ωB97M-V without VV10//ωB97X-D3(BJ) gives gaseous HfF2(NH3) (name: amminedifluorohafnium) (remark: not checked against measurements; the spin-orbit correction may lower a closed shell slightly too much) a mean static electronic polarizability of 14.1 Å³. HSE06+rVV10 on r2SCAN+rVV10 geometries gives one Hf atom on defect-free freestanding single-layer 1H-WSe₂ (where it lands, in a periodic sheet of 81 atoms) a highest filled level relative to the vacuum (on the atom's side) of -3.98 eV and a lowest empty level relative to the vacuum (on the atom's side) of -3.40 eV.